According to transition-state theory on rev-vdW-DF2//r²SCAN+rVV10, the reaction [C4H11O3Si]* + Ru(tmm)(CO)3 → [C4H11O3Si]Ru(tmm)(CO)2* + CO (Ru(tmm)(CO)3 = tricarbonyl(trimethylenemethane)ruthenium) at a full inhibitor layer of butyltrihydroxysilane (bound by Si(nBu)(OH)3 → SiC4H11O3* + H*; 2.8 per nm²) on methyl-functionalized amorphous SiO₂ (model of SiOCH) with 2.8 Si-CH₃/nm² and 1.4 OH/nm² (1.45 nm² periodic slab, gas held at 10 Pa) (remark: not checked against measurements; one patch of a glass that a learned potential made; the slab may have a lower form; with estimated vibrations) has an E_a for desorption of the gaseous product (Arrhenius, 250 °C) of 0.11 eV and a log10 of the first-order rate constant for desorption of the gaseous product in s⁻¹ at 250 °C of 13.0.